Calculated properties

According to DFT-PBEsol, NiTaF6 in I4/mmm has a unit cell dimension a of 5.708 angstrom, a unit-cell edge length c of 8.011 angstrom, a theoretical density of 4.500 g cm⁻³ and an average nearest-neighbor distance of 1.946 angstrom.

According to DFT-PBEsol, tetragonal CaSb2O4 in I4/mmm (on the lattice of CaIn2O4) has a conduction-band effective mass of 0.33 mₑ.

At the DFT-HSE06 level, hexagonal GdPd2Al3 in P6/mmm shows a near-Fermi-level density of states (DOS, window half-width ≈ 0.2 eV) of 0.368 states/eV per atom, a spin polarisation near the Fermi level of -1.39 % and a max. atomic spin moment ms of 7.131 Bohr magnetons.

According to DFT-PBEsol, SrCaTe4 in P4/nbm (remark: doubtful: two programs disagree under PBEsol) has an extinction coefficient at 589 nm of 1.315.

At the DFT (LDA) level, GeHfO3 in Pm-3m shows a conduction-band effective mass of 0.28 mₑ.

According to MACE-MPA-0 (machine-learned potential), TlNO2 in P3121 (+1.2% biaxial strain in the (0001) plane) has an elastic strain energy of 0.407 meV/atom and an average in-plane stress (tensile positive) of 0.293 GPa.

According to SevenNet-0 (machine-learned potential), tetragonal LiBa2PtO6 in P4/mmm has a bulk modulus of 95 GPa.

According to DFT-r2SCAN, BeCd6Te7 in R3 has a bulk modulus of 43 GPa.

When unstrained AgGaS2 (chalcopyrite, I-42d) is measured, the band gap is 2.7 eV (298 K). At the r2SCAN0 level, chalcopyrite AgGaS2 (+2.4% biaxial strain in the (100) plane) shows a calculated energy band gap of 3.13 eV.

According to DFT-r2SCAN, monoclinic Ca2MgO2I2 in C2/m (remark: doubtful: two programs disagree under PBEsol) has a unit cell dimension a of 11.74 angstrom.

According to DFT-r2SCAN, rhombohedral Ru3PtAl4 in R-3m (+1.5% biaxial strain in the (0001) plane, other dimensions held) has an elastic strain energy of 9.415 meV/atom and an average in-plane stress (tensile positive) of 7.420 GPa.

According to PET-OMat-S (machine-learned potential), orthorhombic HfCoGa2 in Cmcm (-1% biaxial strain in the (100) plane) has an elastic strain energy of 1.777 meV/atom and an average in-plane stress (tensile positive) of -1.894 GPa.

According to rev-vdW-DF2, trigonal ordered LiGaSe1.75Te0.25 in P3m1 has a calculated energy band gap of 0.00 eV.

Experimentally, CdSnAs2 (I-42d) has a Young's modulus of 75 GPa. At the DFT-PBEsol level, chalcopyrite CdSnAs2 in I-42d shows a Voigt–Reuss–Hill shear modulus of 23.90 GPa, a Hill-averaged Young's modulus of 62.60 GPa, a C11 of 75.74 GPa, a C12 of 44.66 GPa, a C13 of 44.46 GPa and a C33 of 74.46 GPa.

According to DFT-r2SCAN, orthorhombic Ti2CrIr2CuGa2 in Fmm2 has an E_form of -0.52 eV/atom.

At the DFT-HSE06 level, monoclinic BaSiP2O8 in C2/m (-2.4% biaxial strain in the (001) plane, other dimensions held) shows a calculated energy band gap of 7.55 eV.